First-principles data

monoclinic SrLaCoFeO6 (space group Cm, no. 8) by r²SCAN+U -> nearest neighbours (Co–O) 1.91 Å, nearest neighbours (Fe–O) 1.95 Å, nearest neighbours (La–O) 2.48 Å, nearest neighbours (Sr–O) 2.53 Å
trigonal CeNiNpO6 (space group P-31c, no. 163) by r²SCAN+U -> nearest neighbours (Np–O) 2.06 Å, nearest neighbours (Ni–O) 2.07 Å, nearest neighbours (Ce–O) 2.28 Å
K2AuAt (space group P21/m) by r²SCAN+rVV10 -> nearest neighbours (Au–Au) 2.94 Å, nearest neighbours (K–Au) 3.37 Å, nearest neighbours (K–At) 3.47 Å
orthorhombic TiIr2Ga2 (space group Pmmn, no. 59) by r²SCAN -> nearest neighbours (Ir–Ga) 2.53 Å, nearest neighbours (Ti–Ir) 2.56 Å
monoclinic Cs3PuO4(OH)2·3H2O (space group C2/c, no. 15) by r²SCAN+U -> nearest neighbours (O–H) 0.97 Å, nearest neighbours (Pu–O) 1.85 Å, nearest neighbours (Cs–O) 3.07 Å
hexagonal MnGa2Al6 (space group P-62m, no. 189) by r²SCAN -> nearest neighbours (Mn–Al) 2.57 Å, nearest neighbours (Ga–Al) 2.66 Å
rhombohedral Ni3Rh3S8 (space group R-3m, no. 166) by r²SCAN -> nearest neighbours (Ni–S) 2.19 Å, nearest neighbours (Rh–S) 2.35 Å
monoclinic BaSr4Pd (space group C2/m, no. 12) by r²SCAN -> nearest neighbours (Pd–Pd) 2.81 Å, nearest neighbours (Sr–Pd) 3.04 Å, nearest neighbours (Ba–Sr) 4.22 Å
orthorhombic Ni2Si by r²SCAN -> nearest neighbours (Ni–Si) 2.29 Å
Ir2ZnIn (space group Fm-3m) by r²SCAN -> nearest neighbours (Ir–In) 2.70 Å, nearest neighbours (Ir–Zn) 2.70 Å
CuAu6Zn (space group P4/mmm) by r²SCAN -> nearest neighbours (Au–Au) 2.84 Å, nearest neighbours (Cu–Au) 2.84 Å, nearest neighbours (Au–Zn) 2.85 Å
monoclinic Sr2ZnSbAs (space group P21/m, no. 11) by r²SCAN+rVV10 -> nearest neighbours (Zn–As) 2.34 Å, nearest neighbours (Zn–Sb) 2.67 Å, nearest neighbours (Sr–As) 2.99 Å
YFe6Ga6 (space group Immm) by r²SCAN -> nearest neighbours (Fe–Fe) 2.49 Å, nearest neighbours (Fe–Ga) 2.53 Å, nearest neighbours (Y–Ga) 2.85 Å
BaLa5Sb6 (space group C2/m) by r²SCAN+rVV10 -> nearest neighbours (La–Sb) 3.20 Å, nearest neighbours (Ba–Sb) 3.41 Å
monoclinic RbTiP2O7 (space group P21/c, no. 14) by r²SCAN+U -> nearest neighbours (P–O) 1.51 Å, nearest neighbours (Ti–O) 1.96 Å, nearest neighbours (Rb–O) 2.88 Å
Pd4Ag2Au5 (space group P-1) by r²SCAN -> nearest neighbours (Ag–Au) 2.83 Å, nearest neighbours (Pd–Au) 2.83 Å
cubic ZrTiMoPd (space group F-43m, no. 216) by r²SCAN -> nearest neighbours (Ti–Mo) 2.80 Å, nearest neighbours (Zr–Mo) 2.80 Å, nearest neighbours (Zr–Pd) 2.80 Å
orthorhombic RaCa2(CO3)2F2 (space group Cmcm, no. 63) by r²SCAN -> nearest neighbours (C–O) 1.28 Å, nearest neighbours (Ca–F) 2.30 Å, nearest neighbours (Ra–F) 2.80 Å
monoclinic Y2Mg3Ru2 (space group C2/m, no. 12) by r²SCAN -> nearest neighbours (Ru–Ru) 2.39 Å, nearest neighbours (Mg–Ru) 2.71 Å, nearest neighbours (Y–Ru) 2.96 Å
TiMnFe4 (space group F-43m) by r²SCAN -> nearest neighbours (Fe–Fe) 2.38 Å, nearest neighbours (Mn–Fe) 2.80 Å, nearest neighbours (Ti–Fe) 2.80 Å
tetragonal SrMoO2N (space group P4/mmm, no. 123) by r²SCAN -> nearest neighbours (Mo–N) 1.97 Å, nearest neighbours (Mo–O) 1.99 Å, nearest neighbours (Sr–O) 2.80 Å
MgVRhIr (space group P4mm) by r²SCAN -> nearest neighbours (V–Ir) 2.58 Å, nearest neighbours (V–Rh) 2.59 Å, nearest neighbours (Mg–Rh) 2.73 Å
orthorhombic LaMg2Al (space group Cmcm, no. 63) by r²SCAN -> nearest neighbours (Mg–Mg) 2.90 Å, nearest neighbours (Mg–Al) 2.92 Å, nearest neighbours (La–Al) 3.27 Å
tetragonal SrRhIrGe2 (space group I-4m2, no. 119) by r²SCAN -> nearest neighbours (Ir–Ge) 2.45 Å, nearest neighbours (Rh–Ge) 2.45 Å, nearest neighbours (Sr–Ge) 3.29 Å
tetragonal ThCoSiC (space group P4/nmm, no. 129) by r²SCAN -> nearest neighbours (Si–C) 1.87 Å, nearest neighbours (Co–Si) 2.25 Å, nearest neighbours (Th–C) 2.47 Å
monoclinic Cs2K3IrO6 (space group C2/m, no. 12) by r²SCAN -> nearest neighbours (Ir–O) 1.90 Å, nearest neighbours (K–O) 2.57 Å, nearest neighbours (Cs–O) 2.92 Å
monoclinic KCo2ScF8 (space group C2/m, no. 12) by r²SCAN+U -> nearest neighbours (Co–F) 1.98 Å, nearest neighbours (Sc–F) 2.00 Å, nearest neighbours (K–F) 2.58 Å
tetragonal Ba2CaPt4Zn3 (space group P-4m2, no. 115) by r²SCAN -> nearest neighbours (Pt–Zn) 2.56 Å, nearest neighbours (Ca–Pt) 2.81 Å, nearest neighbours (Ba–Zn) 3.40 Å
trigonal MnSiF6·6H2O (space group P-3, no. 147) by r²SCAN+U+rVV10 -> nearest neighbours (H–O) 0.97 Å, nearest neighbours (Si–F) 1.69 Å, nearest neighbours (Mn–O) 2.16 Å
monoclinic Au4AlSn (space group C2/m, no. 12) by r²SCAN -> nearest neighbours (Au–Al) 2.64 Å, nearest neighbours (Au–Sn) 2.88 Å
orthorhombic La3Mg2Au2Si4 (space group Immm, no. 71) by r²SCAN -> nearest neighbours (Si–Si) 2.39 Å, nearest neighbours (Au–Si) 2.48 Å, nearest neighbours (Mg–Si) 2.74 Å, nearest neighbours (La–Au) 3.23 Å, nearest neighbours (La–Si) 3.28 Å
Na3Rh3PuS8 (space group R-3m) by r²SCAN -> nearest neighbours (Rh–S) 2.39 Å, nearest neighbours (Pu–S) 2.66 Å, nearest neighbours (Na–S) 2.87 Å